DFT results

When the Pd_{Mg} defect in Mg1 O1 (in its lowest form at each charge) is calculated with DD-r2SCAN (remark: not checked against measurements), the V_rel (q = -1, EF = VBM) is 10.5 Å^3 and the defect relaxation volume in charge state -1 at EF = E_CBM is 0.2 Å^3.
We ran DFT-HSE06 on substitutional Si on the C site near the SiO2/4H-SiC(1-100) interface (0.2 Å into the amorphous SiO2 from interface 1, at a site bonded to 1 O + 3 Si) (remark: one site in one model) and found that its net spin magnetic moment in charge state -1 is 1 Bohr magnetons, its minimum bond length at the Si atom (Si–O bond), charge state -1 is 1.692 Å, its net atomic charge on the Si atom from IAO population analysis, charge state -1 is 0.19 e and its max. Hirshfeld spin per atom (Si, q = -1) is 0.30 Bohr magnetons.
We ran DD-RSH-CAM on the Li_{i} defect in wurtzite BeO (P63mc, #186) (remark: a lower state may be missing; the host's gap may be too wide; this method missed its lab check) and found that its donor level (+1/0) above Ev is 10.04 eV and its donor ionization energy (+1/0) is 1.63 eV.
We ran DFT-HSE06 on a threefold-coordinated N with a dangling bond (bonded to two Ga and one Al) near SiO2/Al0.25Ga0.75N interfaces on polar Al0.25Ga0.75N faces (1.1 Å into the Al0.25Ga0.75N from interface 2, the N face, (000-1), of Al0.25Ga0.75N against SiO2) (remark: one site in one model; this method failed its lab check on Si and SiC) and found that its optical (vertical) defect level for charge 0 → -1, referenced to the valence band edge of Al0.25Ga0.75N is 2.60 eV, its lattice relaxation energy following the vertical 0 → -1 transition is 0.85 eV, its optical (vertical) defect level for charge -1 → 0, referenced to the valence band edge of Al0.25Ga0.75N is 0.96 eV, its lattice relaxation energy following the vertical -1 → 0 transition is 0.78 eV and its ΔQ (0/-1) is 2.1 amu^½ Å.